Compound & Space group & System & Functional & Remark & E_vac − E_VBM [eV] \\
\hline
honeycomb layered Na3SbCo2O6 & - & (010) slab, t_film = 13.6 Å & r2SCAN meta-GGA & - & 3.63 \\
Li2ZrF6 (lithium hexafluorozirconate) & P-31m, #162 & (10-11) slab, t_film = 12.6 Å & DFT (PBEsol) & - & 9.75 \\
InGeS3 & C2/m, #12 & 2D sheet, layer number N = 1 & r2SCAN+D3(BJ) & - & 5.90 \\
cadmium zinc oxide CdZn3O4 & I-42m, #121 & (100) slab, t_film = 4.7 Å & DFT (PBEsol) & - & 6.11 \\
magnesium tin zinc oxide MgSnZn2O4 & Cm, #8 & (010) slab, t_film = 8.4 Å & r2SCAN meta-GGA & doubtful: the cells may differ in a second way, such as a distortion that only some of them made, so their differences needn't come from the stated change & 4.30 \\
lead tin sulfide PbSnS2 & C2/m, #12 & (010) slab, t_film = 4.1 Å & r2SCAN meta-GGA & - & 4.99 \\
Ba2GeNAs & P2_1/m, #11 & (010) slab, t_film = 8.4 Å & DFT (PBEsol) & - & 2.94 \\
strontium calcium oxide Sr4CaO5 & I4/m, #87 & (110) slab, t_film = 11.3 Å & vdW-DF & - & 2.99 \\
Sr2V2O7 (strontium pyrovanadate) & - & slab cut parallel to the (110) plane, about 12 Å thick, orientation given in the ordered crystal's axes, with selenium in place of the outermost oxygen & DFT (PBEsol) & - & 6.26 \\
ThNI (thorium nitride iodide) & - & Br substitutional on I (BrI) in a sheet, Br doping level: 25% & HSE06 hybrid DFT & - & 6.64 \\
InAgSeTe & Cc, #9 & (010) slab, t_film = 4.4 Å & TASK & - & 5.83 \\
Al2Ag2SSe3 & C2, #5 & (100) slab, t_film = 5.4 Å & HSE06 hybrid DFT & - & 6.78 \\
Al3GaPSb3 & R3m, #160 & (11-20) slab, t_film = 8.5 Å & r2SCAN meta-GGA & - & 5.21 \\
sodium indium bromide Na4InBr5 & - & slab cut parallel to the (100) plane, approx. thickness: 14 Å, orientation: {310} (parent cubic basis), substitution: Li for outermost Na & HSE06 hybrid DFT & - & 4.83 \\
Ca3N2 (calcium nitride) & P-3m1, #164 & (10-11) slab, t_film = 8.9 Å & MS2 & - & 2.48 \\
Sn3Ge2Se10 & C2/m, #12 & 2D sheet, layer number N = 1 & HSE06+D3(BJ) & - & 6.34 \\